First-principles data

| compound | symmetry | system | theory | result |
|---|---|---|---|---|
| cubic InNi4Pd | F-43m, No. 216 | Al_In, 1/4 substitution | r2SCAN+SOC | average DOS within approximately ±0.4 eV of the Fermi level 1.047 states/eV per atom |
| orthorhombic PtRhGe2 (010) surface | Pmn21, No. 31 | thickness t = 16.6 Å | PBEsol | workfunction 4.81 eV |
| Ba2As | - | film with its surfaces parallel to the (100) planes, roughly 10 Å in thickness, outermost Ba sites occupied by La | HISS+SOC | calculated E_gap 0.00 eV |
| tetragonal Rh2Ti2Y | I4/mmm, No. 139 | V_Rh×, supercell of 25 atoms | PBEsol | average DOS within approximately ±0.4 eV of the Fermi level 1.065 states/eV per atom |